Ru3Rh2CoAl6 (C2/m), Ag substituting for Ru (site 1 of 2), 1 in 6
functional: PET-MAD-S 1.6 (machine-learned potential)
ΔE<sub>sub</sub>: 1.28 eV

GaAl2P2Sb (I-4m2), Hg substituting for Ga, 1 in 5
functional: DFT-LDA
remark: doubtful: it includes the strain energy of another functional's geometry
ΔE<sub>sub</sub>: 1.19 eV

ZnHg₂CdTe₄ (P-42m), B substituting for Zn, 1 in 4
functional: GGA-PBEsol
remark: doubtful
ΔE<sub>sub</sub>: 2.61 eV

beta-CoGa, substitutional Be impurity at the Co site (Be<sub>Co</sub>), 1 of 16 replaced
functional: GGA-PBEsol
ΔE<sub>sub</sub>: 1.20 eV